Calculated properties

crystal  space group  system  theory  remark  result
HfV3O8  Pmm2  -  CHGNet 0.3.0 (machine-learned potential)  -  lowest zone-centre optic mode frequency (negative when imaginary) -266.8 cm⁻¹
SnGeSiS6  Cc  at 3 GPa  GGA-PBE  -  lattice constant a 12.60 Å; b 12.43 Å; lattice parameter c 5.786 Å; density 3.335 g/cm3; mean distance to the closest neighbouring atom 2.199 Å; minimum first-shell coordination distance d_min of Si 2.124 Å
orthorhombic ordered W0.5Mo0.5N  Pmma  -  GGA-PBE  -  D(E) averaged from about 0.2 eV below to about 0.2 eV above EF 0.439 states/eV per atom
tetragonal O6 Pb1 Sn2 Sr1  I-42m  -  MACE-MPA-0 (machine-learned potential)  without LO-TO splitting  ω_max(Γ) 671 cm⁻¹